First-principles data

* monoclinic HgPbAg2Se3S in Cm, no. 8, (11-2) face: r2SCAN+rVV10 surface energy γ 0.4 J/m^2
* Ga5Lu3O12 garnet, (100) face: DFT-r2SCAN (remark: may be polar) surface energy γ 2.1 J/m^2
* Zn11Pb in I41/amd: DFT-r2SCAN crystal density 8.02 g/cc, energy relative to competing phases 26 meV atom⁻¹, atomization energy per atom 1.55 eV per atom, electronic DOS g(EF) 0.21 per eV per atom
* tetragonal AlZn2Hf in P4/mmm, no. 123, (110) face: DFT-r2SCAN electron work function 4.2 eV
* triclinic Cr7InCa8F40 in P-1, no. 2: r2SCAN+U cell volume per atom 14 Å³/atom
* rhombohedral MoIn6O12 in R-3, no. 148, O(i): the study of a defect (r2SCAN, against HSE06's band edges) formation energy of the defect with the Fermi level at mid-gap, under growth conditions that favour it 2.55 eV, ΔEf of the interstitial (EF at mid-gap, μ of the pure element) 1.45 eV
* tetragonal SnPaSb in I4/mmm, no. 139, (001) face: RPBE H adsorption energy (RPBE) 0.36 eV
* rhombohedral Pb3As2 in R-3m, no. 166, compare: elements: DFT (LDA) LDA equilibrium volume 27.21 Å³/atom, LDA formation energy -0.015 eV per atom
* La2Pd3Ga2 in Cmcm: DFT-r2SCAN elastic shear modulus 16 GPa, Young's modulus (Y) 45 GPa
* tetragonal Ni5Co5Fe2 in P4/mmm, no. 123: DFT-r2SCAN crystal density 8.95 g/cc, energy relative to competing phases 25 meV atom⁻¹, atomization energy per atom 4.75 eV per atom, electronic DOS g(EF) 0.64 per eV per atom
* cubic Al4SbAs3 in P-43m, no. 215: HSE06 with spin-orbit coupling where it matters, at 300 K density of states effective mass of holes calculated with the HSE06 hybrid functional 0.78 m₀
* monoclinic Nb6C5 in C2/m, (131) surface: the study of adsorption in BEEF-vdW (on RPBE's structures) BEEF-vdW ensemble uncertainty in the H adsorption energy 0.09 eV
* triclinic Nb5Ta4Ti2 in P-1, no. 2, (03-1) face: DFT-r2SCAN surface energy γ 2.3 J/m^2
* olivine-type CoLiAsO4: r2SCAN+rVV10 cell volume per atom 11 Å³/atom
* orthorhombic PbBaO3 in Pnma, no. 62: DFT-HSE06 theoretical band-gap energy 2.7 eV
* anilite (Cu7S4): DFT-r2SCAN magnetic moment 0.0 Bohr magnetons per atom
* tetragonal Hf3GeO8 in I-42m, no. 121, (001) face, against: GaAs: band alignment in G0W0 (on r2SCAN's bands) G0W0 conduction band offset relative to GaAs 1.90 eV, Ev(GaAs) − Ev at the G0W0 level 3.54 eV, lower of the electron and hole barriers from GaAs (G0W0) 1.90 eV
* hexagonal Ta3Bi2S6 in P6_3/mcm, no. 193: DFT-r2SCAN crystal density 7.68 g/cc, energy relative to competing phases -38 meV atom⁻¹, atomization energy per atom 5.22 eV per atom, electronic DOS g(EF) 0.30 per eV per atom
* Ge32TeSe31 in Pm-3m: DFT-r2SCAN crystal density 5.69 g/cc, energy relative to competing phases 101 meV atom⁻¹, atomization energy per atom 3.33 eV per atom
* NbTcBe4 in F-43m: DFT-r2SCAN ΔHf -0.4 eV per atom
* Tb3Pt4Ga4 in Immm, neutral Tb vacancy, Tb-rich: DFT-r2SCAN defect formation energy 3.3 eV
* orthorhombic GaSc2As in Cmcm, no. 63, (111) face: DFT-r2SCAN (remark: on (111), next to Sc) H2 dissociation barrier relative to the adsorbed molecule at the r2SCAN level 0.27 eV, r2SCAN TS energy for H2 dissociation relative to the gas-phase molecule and clean surface -0.01 eV
* monoclinic VCu2O5 in P2_1/c, no. 14: r2SCAN+U+rVV10 magnetic moment 0.0 Bohr magnetons per atom
* monoclinic Dy5SiS5 in Cm, no. 8: DFT-r2SCAN compression modulus 72 GPa